Simulation summary

Crystal & Case & Functional & Remark & log10 of the equilibrium fractional coverage by the intact molecule at 250 °C, ignoring reactions \\
\hline
methylated amorphous SiO2 (a model of SiOCH), with 2.8 Si-CH3 and 1.4 OH per nm² & (ethylcyclopentadienyl)(pyrrolyl)ruthenium adsorbed on a full inhibitor layer of acetic acid (bound by AcOH + OH* → C2H3O2* + H2O; 0.7 per nm²), 1.45 nm² cell, gas at 10 Pa & transition-state theory on r²SCAN+rVV10 & not checked against measurements; one patch of a glass that a learned potential made; the slab may have a lower form; with estimated vibrations & -8.6 \\